Computed values

Gd₂Cu₂Cd(100) surface (P4/mbm, No. 127) (Gd termination above Cu) was studied in r²SCAN, where its E_vac − E_F equals 3.19 eV. Within r²SCAN, ScCu₂(001) surface (I4/mmm, No. 139) (Cu termination above Cu) is found to have an E_vac − E_F of 3.91 eV. Within r²SCAN, Hg₂Cd(110) surface (I4/mmm, No. 139) (Hg₂Cd termination above Hg₂Cd) is found to have an E_vac − E_F of 4.00 eV. The (001) surface of SmAg2Si2 (I4/mmm) (ending in Si over Sm) was studied in r²SCAN, where its E_vac − E_F equals 4.85 eV. Within r²SCAN, the (100) surface of Sc2HfAlC (P4/mmm) (ending in ScAl over ScHfC) is found to have an E_vac − E_F of 3.19 eV. V₃Sn(100) surface (Pm3̄n, No. 223) (V₂Sn termination above V) was studied in r²SCAN, where its E_vac − E_F equals 4.34 eV. ScNbCo₂Bi₂(001) surface (Pmn2₁, No. 31) (Co termination above ScBi) was studied in r²SCAN, where its E_vac − E_F equals 3.66 eV. Within r²SCAN, UPdGa(0001) surface (P6̄2m, No. 189) (Pd₂Ga₃ termination above U₃Pd) is found to have an E_vac − E_F of 4.67 eV. Within r²SCAN, Sr₇In₃O₂(010) surface (Cmmm, No. 65) (Sr termination above In) is found to have an E_vac − E_F of 2.48 eV. UPd₂Ga(110) surface (Pnma, No. 62) (PdGa termination above U) was studied in r²SCAN, where its E_vac − E_F equals 3.87 eV. NiSi₃P₄(110) surface (I4̄2m, No. 121) (Si₂P₂ termination above NiSiP₂) was studied in r²SCAN, where its E_vac − E_F equals 4.63 eV. cubic Laves phase SrPd₂(110) surface (Fd3̄m, No. 227) (a half-occupied layer of Pd termination above SrPd) was studied in r²SCAN, where its E_vac − E_F equals 3.43 eV.